Calculated properties

We ran PBEsol on r2SCAN geometries on dissolved Cd in ZrN (space group Fm-3m) (rich limits set by the pure elements or spontaneous vacancies, ignoring other compounds) (remark: the same calculation in r2SCAN missed its lab check) and found that its Q (V_Zr mechanism, equilibrium, Zr-rich, from the most stable site) is 7.01 eV, its activation energy for N-vacancy-mediated diffusion at equilibrium under Zr-rich conditions, referenced to the most stable site is 4.94 eV, its activation energy for Zr-vacancy-mediated diffusion at equilibrium under N-rich conditions, referenced to the most stable site is 4.04 eV and its Q (V_N mechanism, equilibrium, N-rich, from the most stable site) is 13.86 eV.
When the surface reaction CNH_ads → NH_ads + C_ads over Pt(111) is calculated with r2SCAN+rVV10//rev-vdW-DF2 (remark: not checked against measurements), the reaction energy with each species adsorbed separately is -0.27 eV.
When an O atom (bonded to 1 In and 3 Zn; 3.62 Å from the defect) at an O vacancy holding one H (charge -1; as H on metal; the missing O was bonded to 2 In and 2 Zn; nearest metals In at 1.9 Å, Zn at 2.1 Å, Zn at 2.1 Å, In at 2.2 Å and Zn at 3.5 Å) in amorphous oxide of In and Zn in the atomic ratio 1:2 is calculated with LAK on r2SCAN geometries (remark: such values missed their lab check; a learned potential made the glass; it may ionize in a larger cell; metals trap two of the electrons, and in HSE06 such forms are almost never as stable as charge +1), the ¹⁷O quadrupolar coupling constant C_Q is 2.44 MHz.
When the reaction SiH3N(CH3)2* → N(CH3)2* + SiH3* on Ni-terminated δ-Ni2Si(100) (axes b < a < c) precovered with 3.8 N(CH3)2 per nm² (1.05 nm² cell) is calculated with r2SCAN+rVV10//rev-vdW-DF2 (remark: the same calculation in rev-vdW-DF2 missed its lab check on clean surfaces' barriers; the barrier may be too high, as the path starts above the reactants' lowest state; may include the slab's own magnetism; the layer rearranges into a higher form than its reference, and a lower one may exist), the E_TS relative to the gas-phase reactant is 0.00 eV and the change in transition-state energy from the clean surface, with both energies relative to the gas is 1.62 eV.
We ran DD-r2SCAN on the point defect Re_Mg in B1 magnesia (net spin 3 μB at charge +2 and 2 μB at charge +1) (remark: such values missed their lab check) and found that its emission linewidth at 0 K for hole capture by the +1 charge state is 0.76 eV.
When a Ga atom (bonded to 5 O; 2.86 Å from the defect) at an O vacancy (charge 0; the missing O was bonded to 2 In and 2 Ga; nearest metals In at 1.7 Å, Ga at 1.7 Å, In at 2.1 Å, Ga at 2.9 Å and Ga at 3.6 Å) in amorphous oxide of In and Ga in the atomic ratio 2:1 is calculated with r2SCAN (remark: such values missed their lab check; a learned potential made the glass; includes a lasting rearrangement of the glass), the NQCC C_Q for Ga-71 is -20.5 MHz and the quadrupole asymmetry parameter η is 0.50.
We ran PBEsol on one Re adatom on Si(111):Cl (one Cl on each surface Si) (remark: the same calculation in r2SCAN+rVV10 missed its lab check on metal adatoms) and found that its energy of adsorption from the free atom (negative for stable adsorption) is -5.164 eV.
When near-interfacial V_O defect with one N atom added, a-SiO₂ on a-InGaZnO₄ (2.2 Å into the amorphous InGaZnO4 from interface 2) is calculated with TASK (remark: one site in one model; shallow levels aren't counted; the passivant doesn't stay bonded at the defect; the defect moves or rebonds away from this site; includes a wider rearrangement of the stack; a more oxidized form may be more stable), the stable charge state at the VBM of amorphous InGaZnO₄ is 5 e and the equilibrium charge state at E_F = E_C in a-InGaZnO₄ is -1 e.
When V_O in a-In-La-O (In:La = 5:1) (Fermi level at the conduction band minimum, against ½O2) is calculated with HSE06 (remark: a learned potential made the glass; not checked against measurements; some of its traps are shallow in r2SCAN, and may ionise in a larger cell; at some sites another trap is over 1 eV lower), the site-to-site standard deviation of the formation energy in charge state 0 is 0.81 eV.
When Sn/AlN(101̄0) (single adatom, bare surface) is calculated with r2SCAN+rVV10, the closest N separation at the energetically most favourable adsorption site is 2.37 Å, the perpendicular height over the clean surface's highest atom, in the most favorable site is 1.84 Å, the Bader charge at the most stable site is 0.22 e and the Hirshfeld spin moment (absolute value) of the adsorbed atom at its global-minimum adsorption site is 0.00 Bohr magnetons.
When a C atom (in C11H19O2Ti; bonded to 3 H and C; 2.1 Å above the adsorbate-free surface's top heavy atom; one of 2 alike) of the adsorbed product of the step O-Ti(C5Me5)(OMe)2* + H2O → O-Ti(C5Me5)(OH)(OMe)* + MeOH (earlier: Ti(C5Me5)(OMe)3 binds at O-H and loses OMe as MeOH) on hydroxylated anatase TiO2(001), with 4.7 terminal OH per nm² (coverage 0.78 per nm²) is calculated with r2SCAN ΔSCF on r2SCAN+rVV10 geometries (remark: not checked against measurements; the real surface's full reconstruction is left out; the product may have lower forms), the core-level C 1s binding-energy shift (relative to C bonded to 3 H and C in gaseous Ti(C5Me5)(OMe)3) is 0.18 eV, the initial-state part of the C 1s shift (relative to C bonded to 3 H and C in gaseous Ti(C5Me5)(OMe)3) is 1.14 eV and the final-state (screening) part of the C 1s shift (relative to C bonded to 3 H and C in gaseous Ti(C5Me5)(OMe)3) is -0.96 eV.
We ran r2SCAN on near-interfacial V_O defect with one H atom added, a-HfO₂ on a-SiO₂ (5.5 Å into the amorphous HfO2 from interface 1) (remark: one site in one model; a lower structure may be missing; the passivant doesn't stay bonded at the defect; not checked against measurements) and found that its binding energy with respect to atomic H (positive = exothermic binding), q = +2 → +2 is 1.86 eV and its binding energy of H relative to a free H atom (positive if bound), Fermi level at the VBM of amorphous HfO₂ is 5.05 eV.